Q: What does DFT (r2SCAN) give for a Si dangling bond (backed by two Si and one Ge) with added H near the interface of nitrided SiO2 on Si0.75Ge0.25(110) strained to Si (1.0 Å deep in Si0.75Ge0.25, measured from interface 2) (remark: one site in one model; a lower structure may be missing; the same calculation in HSE06 missed its lab check)?
A: The binding energy of H relative to an interstitial H 9.5 Å into the Si0.75Ge0.25, E_F at the VBM of Si0.75Ge0.25 (positive = bound) is 2.31 eV, the binding energy (positive if bound) relative to interstitial H 9.5 Å into the Si0.75Ge0.25, Fermi level at mid-gap of Si0.75Ge0.25 is 2.59 eV and the binding energy (positive if bound) relative to interstitial H 9.5 Å into the Si0.75Ge0.25, Fermi level at the CBM of Si0.75Ge0.25 is 2.24 eV.